Calculated properties

1. V4AlC3 MAX phase (space group P63/mmc), +4.5% biaxial strain in the (0001) plane, other dimensions held: PBE nearest-neighbor distance averaged over all atoms 2.182 Å, shortest C–neighbor distance in the first coordination shell 2.045 Å, maximum first-shell C–neighbour separation r_max 2.152 Å
2. SmBCO (Ba2SmCu3O7), +2.4% biaxial strain in the (001) plane, other dimensions held: PBEsol nearest-neighbor distance averaged over all atoms 2.111 Å, shortest Ba–neighbor distance in the first coordination shell 2.788 Å, maximum first-shell Ba–neighbour separation r_max 2.991 Å